DFT results

DFT-PBEsol gives a neutral Mn vacancy in AgMnSnSe4 (Imma) (28-atom cell) a DOS within ~0.4 eV of EF of 0.490 states/eV per atom, a spin polarization around the Fermi energy of -10.11 %, a total spin moment per cell of 8.193 Bohr magnetons and a largest single-site spin moment (m_max) of 2.941 Bohr magnetons.
SevenNet-l3i5 (machine-learned potential) predicts that Ni2S3Sn (P-3m1, No. 164) has a bulk modulus B of 57 GPa.
vdW-DF-cx predicts that Au on the Hg site in HgMg3Se4 (Pmn2_1, No. 31) (1 in 4) has a calculated maximum bandgap in the neighbourhood of the Fermi energy of 1.450 eV and a calculated electronic gap between occupied and empty levels of 0.000 eV.
r2SCAN+D3(BJ) gives Sb on the Sn site (site 1 of 2) in HfSe8Sn2Zr (P3m1, No. 156) (1 in 6) a ΔE_sub of 0.88 eV.
DFT-PBEsol predicts that Hg on the Zn site in O6RuSr2Zn (C2/m, No. 12) (1 in 4) has a DOS within ~0.4 eV of EF of 0.393 states/eV per atom, a spin polarization around the Fermi energy of 65.49 %, a total spin moment per cell of 7.999 Bohr magnetons and a largest single-site spin moment (m_max) of 1.062 Bohr magnetons.
PET-OMAD-S (machine-learned potential) predicts that a neutral Ti-on-Zn antisite in TiRh5Zn2 (I4/mmm) (32-atom cell, from the pure elements) has an energy of formation of -1.20 eV.
DFT-r2SCAN predicts that the (0001) surface of IrAl3 (P63/mmc) (7.7 Å film) has a calculated VBM–CBM gap of 0.00 eV.
DFT-PBEsol gives neutral antisite Sb on the As sublattice (site 1 of 2) in As3Sb2TeY6 (P-1, No. 2) (36-atom cell, from the pure elements) an energy of formation of 0.98 eV.
DFT-PBEsol gives Fe9LaY2 (R-3m, No. 166) (remark: doubtful: the average over energy may be far from the value at the Fermi level itself, and can even change the other way) a DOS within ~0.4 eV of EF of 1.089 states/eV per atom.
r2SCAN+SOC gives Cl4Cs2I2Nb(100) (I4/mmm, No. 139) (11.6 Å film) a DOS within ~0.2 eV of EF of 1.050 states/eV per atom.
mBEEF gives LiNi2Si(110) (Fm-3m, No. 225) (3.9 Å film) a calculated VBM–CBM gap of 0.00 eV.
HSEsol predicts that Al2Ga3P5(010) (Imm2, No. 44) (9.6 Å film) has a calculated direct band gap of 2.149 eV.
AM05 predicts that a neutral Hf vacancy in AlHf2Pt2Sb (Fdd2, No. 43) (24-atom cell, from the pure elements) (remark: doubtful: it includes the strain energy of another functional's geometry) has an energy of formation of 4.39 eV.
DFT-r2SCAN predicts that Na on the Pd site in cubic PdSe2 (1 in 8) has a DOS within ~0.4 eV of EF of 0.521 states/eV per atom.
DFT-PBEsol predicts that Pb substituting for Sb (8-fold site) in YbMnSb2 (P4/nmm) (1 in 16) (remark: doubtful; 4f moments left out) has a total spin moment per cell of 0.148 Bohr magnetons and a largest single-site spin moment (m_max) of 3.187 Bohr magnetons.
SCAN+rVV10 predicts that Se on the Te site (site 3 of 3) in Sb3Te4Y8 (C2/m, No. 12) (1 in 8) (remark: doubtful: it includes the strain energy of another functional's geometry) has a ΔE_sub of -1.04 eV.
DFT-r2SCAN predicts that GeV7(100) (I4/mmm, No. 139) (8.4 Å film) has a DOS within ~0.2 eV of EF of 1.210 states/eV per atom.
DFT (LDA) predicts that Cl on the O site in CoO2Pt delafossite (1 in 14) (remark: doubtful: it includes the strain energy of another functional's geometry) has a ΔE_sub of 3.87 eV.
r2SCAN+D3(BJ) predicts that a 2D slab of SSc2Te2 (Cm, No. 8) (2 layers) (remark: doubtful) has an ionization potential (IP) of 5.24 eV.
DFT-PBEsol gives CdMg2Se4Zn(11-20) (P3m1, No. 156) (8.3 Å film) a surface energy per unit area of 0.37 J/m2.
DFT-r2SCAN predicts that PbPd2Sc2 (P4/mbm, No. 127) has a unit cell dimension a of 7.657 Å and a unit-cell parameter c of 3.320 Å.
DFT-r2SCAN gives Bi on the Sn site in Au2BaS4Sn (C222_1, No. 20) (1 in 4) a ΔE_sub of 1.40 eV.
DFT-PBEsol predicts that PdNiGeSi (Pmn21) has a ΔEf of -0.48 eV atom⁻¹.
r2SCAN+rVV10 gives Pt7Sc (Fm-3m, No. 225) a DOS within ~0.4 eV of EF of 0.890 states/eV per atom.